Q: What does r²SCAN+rVV10 give for the ZrN/Al$_{0.75}$Sc$_{0.25}$N/ZrN stack in short circuit ((0001)-oriented wurtzite film, N-terminated (111) electrodes) (8 cation planes thick, ordered alloy with zigzag chains of the rarer cation, rock-salt ZrN strained to fit the film, single domain) (remark: the same calculation in HSE06 missed its lab check; an electrode reconstructed; an interface reacted)?
A: The electron barrier (interface that the polarization points away from) is 2.94 eV, the electron barrier (interface that the polarization points toward) is 2.37 eV, the hole barrier (interface that the polarization points away from) is 0.97 eV and the hole barrier (interface that the polarization points toward) is 1.54 eV.

Task: estimate the PBE0-D3(BJ) result for the gas-phase reaction ZnCl2(CO) → ZnCl2 + CO (remark: not checked against measurements).
Answer: bond dissociation enthalpy at 298 K 16.9 kJ/mol and reaction entropy at 298 K and 1 bar 99 J/(mol K)

Q: What does transition-state theory on optB88-vdW//r²SCAN+rVV10 give for the reaction Mo(NMe2)4 → C8H23MoN4* + H* (by C-H scission, on the surface's metal atoms; Mo(NMe2)4 = tetrakis(dimethylamido)molybdenum) at a full inhibitor layer of butanethiol (bound by BuSH → C4H9S* + ½ H2; 5.6 per nm²) on pristine TiN(100) (1.78 nm² cell, gas at 10 Pa) (remark: not checked against measurements; from a constrained structure, not a true saddle; its electronic state is in doubt; the final products' energy is unknown; the reference layer relaxed to a lower form; with estimated vibrations)?
A: The log10 of the net rate per site in s⁻¹, ignoring competing reactions (150 °C) is -74.2, the log10 of the net rate per site in s⁻¹, ignoring competing reactions (250 °C) is -61.3 and the log10 of the net rate per site in s⁻¹, ignoring competing reactions (350 °C) is -52.5.

Task: estimate the PBEsol + a wind-force scattering model result for the hop of a host Si atom into an adjacent Si vacancy in Ru2 Si1 (Pnma, #62) (3.47 Å jump with fractional vector -0.5, 0, -0.3) (remark: the same calculation in r2SCAN missed its lab check; its sign is often wrong in transition metals).
Answer: electron-wind coefficient K, the wind's effective charge times the resistivity (negative if pushed along the electron flow) (current along the jump) 138 μΩ cm

Q: What does r²SCAN ΔSCF on r²SCAN+rVV10 geometries give for a Br atom (bonded to Hf; accepting an H bond from O; one of 4 alike) of intact adsorbed HfBr4 on SiO$_2$(101) (α-cristobalite, single SiOH: 4.9 nm⁻²) (coverage 0.61 per nm²) (remark: not checked against measurements)?
A: The core-level Br 3d5/2 binding-energy shift (relative to Br bonded to Hf in gaseous HfBr4) is -1.67 eV, the initial-state part of the Br 3d5/2 shift (relative to Br bonded to Hf in gaseous HfBr4) is -0.94 eV and the final-state (screening) part of the Br 3d5/2 shift (relative to Br bonded to Hf in gaseous HfBr4) is -0.73 eV.

Q: What does CCSD(T)//ωB97X-D3(BJ) give for the gas-phase dissociative ionization e⁻ + AlCl3(SMe2) → AlCl3⁺ + Me2S + 2 e⁻ (remark: not checked against measurements)?
A: The thermochemical threshold energy at 0 K is 12.77 eV.

Task: estimate the optB88-vdW//rev-vdW-DF2 result for the CH$_3$C(O)O/Rh(211) adsorption system (remark: the same calculation in rev-vdW-DF2 missed its lab check).
Answer: formation energy (against CH4(g), H2O(g) and H2(g)) 0.87 eV

Task: estimate the HSE06+rVV10 on r²SCAN+rVV10 geometries result for one Ag atom on free-standing monolayer 1H-MoS2 with two S vacancies, one in each face and as close as they can be, at 6% biaxial tension (remark: not checked against measurements; leaving the opening costs more).
Answer: barrier to pass through the sheet from where it lands 0.36 eV